First-principles data

| crystal | space group | system | theory | remark | result |
|---|---|---|---|---|---|
| tetragonal HgCd₂MgS₄ | I4̄2m, no. 121 | uniaxial [100] strain of +1.6%, laterally clamped | LDA | - | directionally averaged hole effective mass (harmonic mean) 0.322 m_0; energy difference ΔE with respect to the unstrained lattice 1.516 meV/atom; σ (uniaxial, tension positive) 1.266 GPa |
| monoclinic C₈H₆S₂ | P2₁/c, no. 14 | - | rVV10 | doubtful | directionally averaged hole effective mass (harmonic mean) 4.005 m_0 |
| fergusonite lutetium tantalate | C2/c, no. 15 | ε_biax = +0.5% in the (001) plane | r2SCAN | - | directionally averaged hole effective mass (harmonic mean) 1.826 m_0; energy difference ΔE with respect to the unstrained lattice 0.278 meV/atom; half-trace of the in-plane stress tensor (compression negative) 1.257 GPa |
| In5As3S3 | Pmm2 | - | TASK | - | directionally averaged hole effective mass (harmonic mean) 0.254 m_0 |